First-principles data

We ran B3LYP-D4/C-PCM on the first transition state in the aqueous oxidation of the Si-Si bond of Si(OH)3-Si(SiH3)2GeH3 (a cluster model of SiGe) by peracetic acid (3 further explicit waters, etchant at 1 mol/L, multistep oxidation; at this point: Si-O forms and H transfer) and found that its Si–Si distance to the leaving group is 2.352 Å, its magnitude of the imaginary wavenumber is 168 cm^-1, its Si···O distance for the bond being formed is 2.267 Å and its entering group–reaction centre–leaving group angle is 79 degrees.
We ran B3LYP-D4/C-PCM on the second transition state in the aqueous cleavage of the Si-Si bond of SiH2(OH)-SiH3 (a cluster model of silicon) by F⁻ with NH4⁺ (3 further explicit waters, etchant at 1 mol/L, its parts already together, associative path; at this point: Si-Si breaks) and found that its Si–Si distance to the leaving group is 3.155 Å and its magnitude of the imaginary wavenumber is 63 cm^-1.